Computed values

When gaseous AsH2(vinyl) (name: vinylarsine) is calculated with ωB97M-V without VV10//ωB97X-D3(BJ) (remark: not checked against measurements), the isotropic static electronic polarizability is 8.85 Å^3.
When gaseous AlH2(SMe) (name: dihydrido(methanethiolato)aluminium) is calculated with ωB97M-V without VV10//ωB97X-D3(BJ) (remark: not checked against measurements), the isotropic static electronic polarizability is 9.64 Å^3.
When gaseous Ni(EtCp)H (name: (ethylcyclopentadienyl)hydridonickel) is calculated with ωB97M-V without VV10//ωB97X-D3(BJ) (remark: not checked against measurements), the isotropic static electronic polarizability is 15.6 Å^3.
We ran ωB97M-V without VV10//ωB97X-D3(BJ) on gaseous CMe (name: methylcarbon) (remark: not checked against measurements) and found that its isotropic static electronic polarizability is 4.12 Å^3.
We ran ωB97M-V without VV10//ωB97X-D3(BJ) on gaseous BiH (name: bismuth monohydride) (remark: not checked against measurements) and found that its isotropic static electronic polarizability is 7.57 Å^3.
When gaseous SiH3(nPr) (name: propylsilane) is calculated with ωB97M-V without VV10//ωB97X-D3(BJ) (remark: not checked against measurements), the isotropic static electronic polarizability is 10.2 Å^3.
We ran ωB97M-V without VV10//ωB97X-D3(BJ) on gaseous GaCl2(OMe) (name: dichloro(methoxo)gallium) (remark: not checked against measurements) and found that its isotropic static electronic polarizability is 10.6 Å^3.
When gaseous NH2 (name: amino radical) is calculated with ωB97M-V without VV10//ωB97X-D3(BJ) (remark: not checked against measurements), the isotropic static electronic polarizability is 1.80 Å^3.